crystal & space group & method & remark & result & lab value \\
\hline
CoS2 & C2/m, monoclinic & PBEsol & the magnetic order is undecided & magnetic moment 0.06 μB/atom & CoS2 (pyrite, Pa-3): saturation moment per atom 0.3 μB \\
PrFeSi & P4/nmm, tetragonal & PBE & 4f levels left out & theoretical E_g 0.00 eV & - \\
Rb5TlO4 & Pmmn & r2SCAN & - & magnetic moment 0.00 μB/atom & - \\
VMnIr2 & P4/mmm, tetragonal & r2SCAN & - & formation energy per atom -0.52 eV/atom & - \\
NaAcS2 & I4_1/amd, tetragonal & HSEsol & - & volume per atom 27.1 Å³ per atom & - \\
Li4Mn3O8 & R-3m, rhombohedral & r2SCAN+U & - & crystallographic density D_x 3.85 g/cc & - \\
Hg2Ge2B4O11 & P1 & PBE & - & volume per atom 24.2 Å³ per atom & - \\
tulameenite (FePt2Cu) & - & r2SCAN & - & compression modulus 221 GPa & - \\